W(110) (clean surface), reaction Hf(NMe2)4 → Hf(NMe2)3* + NMe2* (Hf(NMe2)4 = tetrakis(dimethylamido)hafnium) at a full inhibitor layer of butanethiol (bound by BuSH → C4H9* + S* + ½ H2; 2.7 per nm²), 1.48 nm² of surface per supercell; r2SCAN+rVV10 (remark: the inhibitors move aside, over an unknown barrier); q_Bader of the reacting W atom at the transition state: 0.46 e; q_Bader of the reacting Hf atom at the transition state: 2.35 e; q_Bader of the reacting N atom at the transition state: -1.21 e